Computed values

La-doped polar orthorhombic Hf0.5Zr0.5O2 (Pca2₁) with La on 12.5% of cation sites and charge-compensating vacancies on 3.12% of O sites ((001)-oriented film, ε = 0% (biaxial), one Hf14Zr14La4O62 special quasirandom structure, monodomain, x1 along the long cell axis, x3 along P referenced to fluorite) was studied in r²SCAN+rVV10 (remark: not checked against measurements), where its elastic modulus C11 equals 311 GPa, its elastic modulus C22 equals 350 GPa, its elastic modulus C33 equals 371 GPa, its elastic modulus C23 equals 133 GPa, its elastic modulus C13 equals 120 GPa and its elastic modulus C12 equals 128 GPa.
the gas-phase dissociative electron attachment e⁻ + MoCp2H2 → MoCpH2⁻ + Cp was studied in PBE0-D3(BJ)//ωB97X-D3(BJ) (remark: not checked against measurements; the double hybrid and the other functionals disagree), where its thermochemical onset at 0 K equals 3.81 eV.
Within optB88-vdW//rev-vdW-DF2, the reaction cyclo[C(CHC)CCCHCHCH]* → CCHCHCHC(C)CHC* on Ru(10-11) (remark: the same calculation in rev-vdW-DF2 missed its lab check; the barrier may be far too high, as the path may not begin at the reactant's lowest pose) is found to have an activation energy from the adsorbed reactant of 1.09 eV.
The reaction O-H* + WF6 → O-WF5* + HF (first ligand exchange) on hydroxylated monoclinic ZrO2(-111), with 4.5 bridging OH per nm² (simulation cell of area 1.33 nm²) was studied in r²SCAN+rVV10 (remark: this method missed its lab check on barriers; other bonds change too), where its activation barrier (from the start of the path) equals 0.87 eV, its transition state energy ETS referenced to the non-interacting reactants equals -1.97 eV and its backward activation energy from the adsorbed product complex equals 1.12 eV.
A surface Hf atom (bonded to 6 O, and to O of the adsorbate; 1.6 Å below the adsorbate-free surface's top heavy atom; one of 2 alike) beside intact adsorbed Si(nPr)(OMe)3 on hydroxylated monoclinic HfO2(-111) surface (2.3 terminal OH/nm², 2.3 bridging OH/nm²) (adsorbed at an areal density of 0.76/nm²) was studied in PBEsol ΔSCF on r²SCAN+rVV10 geometries (remark: its lab check passed, but had no case like this; its calibration, in a metal, may not carry over; less sure for a transition metal in a compound), where its Hf 4f7/2 core-level binding energy (CLBE, from the surface's pre-adsorption vacuum level, aligned to one measured peak) equals 21.05 eV.
BaRhIn2 [Cmcm] (r2SCAN structure, axes a < c < b) was studied in LAK + Boltzmann transport with a constant mean free path (remark: not checked against measurements), where its transverse Lorentz-force magnetoresistance Δρ/ρ (mean over three axes, B × MFP = 100 T nm) equals 2.5 %, its transverse Lorentz-force magnetoresistance Δρ/ρ (mean over three axes, B × MFP = 1000 T nm) equals 56 %, its three-axis-averaged longitudinal orbital magnetoresistance at Bλ = 100 T·nm equals 1.0 % and its three-axis-averaged longitudinal orbital magnetoresistance at Bλ = 1000 T·nm equals 14 %.
Within RPBE + a Boltzmann size-effect model, lanthanum nickel silicide (LaNi2Si) [R-3m] (orientation-averaged, single crystal, diffuse surface scattering (p = 0)) (remark: not checked against measurements; its bulk resistivity comes from a calculation that missed its lab check) is found to have a thin-film resistivity at 295 K and 5 nm thickness of 42.0 μΩ·cm, a thin-film resistivity at 295 K and 10 nm thickness of 33.9 μΩ·cm, a thin-film resistivity at 295 K and 20 nm thickness of 29.8 μΩ·cm and a thin-film resistivity at 295 K and 50 nm thickness of 27.5 μΩ·cm.
One HF molecule in a-SiC:H (42 at.% H, Si40C44H60) (energetically preferred site in one glass model, centered 2.49 Å from the nearest atom of the unperturbed network, closest approach H–H at 1.59 Å) was studied in r²SCAN on r²SCAN+rVV10 geometries (remark: not checked against measurements; the glass is a bond-switching model), where its dissolution energy (referenced to the free gas, negative if favorable) equals -0.30 eV.
Within r²SCAN, an O atom (bonded to 3 In and 1 Ga; 3.84 Å from the defect) at interstitial H (charge -1; as H on metal; nearest metals Ga at 1.6 Å, In at 2.1 Å, Ga at 2.9 Å, Ga at 3.3 Å and Ga at 3.7 Å) in a-InGaZnO (In:Ga:Zn = 2:1:1) (remark: such values missed their lab check; a learned potential made the glass; usually not the lowest form at this charge; includes a lasting rearrangement of the glass) is found to have an oxygen-17 quadrupolar coupling C_Q of 2.74 MHz and an asymmetry parameter η of the electric field gradient tensor of 0.73.
Within HSE06, Nb at a substitutional site (NbSi) in diamond cubic Si [Fd-3m] (charge -1, spin 1, about Td symmetry, nucleus: Si with 3 Si at 2.34 Å and 1 Nb at 2.50 Å, 2.5 Å from the atom with the most spin, mean of 4 alike) is found to have a net unpaired spin inside the atomic Voronoi polyhedron of 0.044 electrons, a s-orbital spin population in the atom's PAW sphere of -0.007 electrons, an atomic p spin population ρp (PAW sphere) of -0.017 electrons and a d contribution to the site's PAW-sphere spin magnetisation of 0.011 electrons.
Within ωB97M(2)//PBE0-D3(BJ), the gas-phase reaction CH3C(CH2)NH2 → CH2C(CH2)NH2 + H (remark: not checked against measurements) is found to have an enthalpy of reaction at 298 K of 378.8 kJ mol⁻¹.
the NiSi2(111)/3C-SiC(111) coincidence interface (Si/Si termination) containing interstitial H (most stable interstitial site, one solute atom per 1.13 nm², matched at 9:13 surface cells, rotated by 13.9°, SiC strained by 2.9% and 2.9%) was studied in r²SCAN (remark: not checked against measurements; an idealized interface, with no sites tried inside the SiC), where its segregation energy referenced to an interstitial site in bulk NiSi2 (negative values favor segregation) equals -1.31 eV.